Li3CoFe5F18 (No. 150) by r²SCAN+U -> density 3.83 g/cm³
Rb2MoO4 (No. 70) by r2SCAN -> formation energy -2.26 eV per atom [measured: Rb2MoO4 (C2/m): formation enthalpy -1493.7 kJ/mol]
KMg2AlS4 (No. 121) by HSEsol -> net magnetic moment 0.00 μB per atom
Zr2V3Ir (No. 194) by r2SCAN -> formation energy -0.45 eV per atom